Crystal; Symmetry; Theory; Remark; Energy of mixing from HfZrSiGe and HfScSiGe in the Pmn21 structure [meV/atom]
Hf4Zr3ScSi4Ge4; Cm; RPBE; doubtful: it includes the strain energy of another functional's geometry; -0.851
Hf2ZrScSi2Ge2; Pm; DFT-r2SCAN; doubtful: it includes the strain energy of another functional's geometry; 1.466